Simulation summary

| formula | space group | functional | average volume per atom [Å³ per atom] |
|---|---|---|---|
| Pt3Cu4Sn | C2/m | DFT-PBEsol | 13.9 |
| Pd6PbSb | P4/mmm | PET-OMAD-S (machine-learned potential) | 16.2 |